monoclinic HfO2, Sn_Hf–Cu_i pair, charge +2, spin 1/2, about C1 symmetry, nucleus: O with 1 Cu at 1.90 Å and 3 Hf at 2.13 to 2.20 Å, 1.9 Å from the atom with the most spin by PBEsol on HSE06 geometries -> isotropic ¹⁷O hyperfine coupling a -25.7 MHz, axial ¹⁷O hyperfine coupling b (A∥ = a + 2b) -18.4 MHz, quadrupole coupling eQVzz/h of ¹⁷O -3.64 MHz, net spin on the atom (in its Voronoi cell) 0.109 electrons
Ni2Si [#62], K_Ni center, the lowest of the inequivalent sites by r2SCAN (remark: not checked against measurements) -> solution energy (against bulk K and bulk Ni) 6.48 eV
reaction Al(acac)Cl2* → Al(acac)Cl* + Cl* on Al-terminated Ni2Al3(10-11), acac: acetylacetonate by harmonic transition-state theory on rev-vdW-DF2 (remark: this method missed its lab check on barriers) -> log10 of the forward rate constant in s⁻¹ (200 °C) 11.5, log10 of the forward rate constant in s⁻¹ (300 °C) 11.7, log10 of the forward rate constant in s⁻¹ (400 °C) 11.9, log10 of the backward rate constant in s⁻¹ (300 °C, per site at unit coverages) 9.3, log10 of the reaction probability per collision from the gas (300 °C) 0.0
the aqueous cleavage of the Si-Si bond of SiH3-SiH3 (a cluster model of silicon) by OH⁻, no further explicit waters, etchant at 1 mol/L, associative path by ωB97M-V/SMD//B3LYP-D4 (remark: this method missed its lab check; with so few waters the separated reactants lie too high, so the etchant seems too reactive) -> electronic energy of the reactant complex relative to the separated reactants -7.0 kJ/mol, electronic energy of the first intermediate relative to the separated reactants (adduct) -50.7 kJ/mol, electronic energy of the second intermediate relative to the separated reactants (with the bond broken and a new group on the center) -60.7 kJ/mol, electronic energy of the third transition state relative to the separated reactants (H transfer) -42.0 kJ/mol, electronic energy of the product complex relative to the separated reactants -127.7 kJ/mol